DFT results

We ran VASP (PBE-TS) on the system with formula SiHFBr₂ and found that its lattice energy (U) is 42.9 kJ/mol, its V_mol is 77.6 cm³/mol and its volumetric mass density is 2.68 g cm⁻³.